Calculated properties

Formula & Case & Functional & Remark & Quadrupole coupling C_Q of ⁶⁷Zn [MHz] & Field-gradient asymmetry η \\
\hline
InGaZnO$_{4}$ (amorphous, quench rate = 270 K/ps) & Zn atom (bonded to 4 O; 3.95 Å from the defect) at an O vacancy holding one H (charge -1; as H on metal; the missing O was bonded to 2 In and 2 Ga; nearest metals Ga at 2.1 Å, In at 2.4 Å, Ga at 2.4 Å, In at 2.8 Å and In at 3.2 Å) & r²SCAN & such values missed their lab check; a learned potential made the glass; it may ionize in a larger cell; metals trap two of the electrons, and in HSE06 such forms are almost never as stable as charge +1; includes a lasting rearrangement of the glass & 7.1 & 0.53 \\